| Crystal | Symmetry | System | Method | Remark | Result |
|---|---|---|---|---|---|
| Zr$_4$CN$_3$ | P$\bar{3}$m1 | (11$\bar{2}$0)-oriented surface, 8.0 Å film | hybrid DFT (HSE06) | doubtful: it includes the strain energy of another functional's geometry | surface energy 2.77 J/m2 |
| rutile tin dioxide | P4$_2$/mnm | Mg substitutional on Sn, 1 in 8 | DFT (r2SCAN) | - | lattice constant a 4.773 Å; lattice constant c 3.196 Å; mean distance from the doped site to its 6 nearest neighbours 2.071 Å; change in volume per atom -0.047 % |